BePtBr6 (space group P-1), (010) surface; r²SCAN; surface energy 0.1 J/m²
RhTlInPb (space group C2221); r²SCAN; formation energy -0.2 eV per atom
LiReO4 (space group P4_2/nmc); HSE; computed band gap 5.6 eV
CuSc7S6 (space group R-3); r²SCAN; formation energy -1.8 eV per atom
Ra2Ba2O(O2)3 (space group C2/m); r2SCAN+rVV10; bulk modulus 75 GPa
AcAlN2 (space group Pmmn); r²SCAN; density 8.26 g/cm³; energy above competing phases 127 meV/atom; cohesive energy 5.56 eV/atom
Zr5Ir3Au7 (space group I4mm), (110) face; r²SCAN; work function 4.4 eV
10H-SiC (space group P3m1); HSE06+D3; computed least direct gap 4.58 eV; density 3.31 g/cm³; energy above competing phases -351 meV/atom; vs experimental value: SiC (3C, F-43m): smallest direct gap = 6.0 eV (298 K); SiC (6H, P63mc): density = 3.217 g/cm³ (X-ray)